First-principles data

We ran r2SCAN on LiSr2US5 in Cmc2_1 and found that its energy above hull is 30 meV/atom, its cohesive energy is 4.78 eV/atom, its density is 4.38 g/cm³ and its formation energy with spin-orbit coupling is -1.968 eV/atom.
We ran r2SCAN on Y4Cu2AuSb8 in I-42m and found that its field gradient Vzz (Y) is -0.87 ×10²¹ V/m², its field gradient's asymmetry (Y) is 0.45, its field gradient Vzz (Cu) is -1.11 ×10²¹ V/m², its field gradient's asymmetry (Cu) is 0.33, its quadrupole coupling size (Cu) is 5.92 MHz and its highest NQR line (Cu) is 3.02 MHz.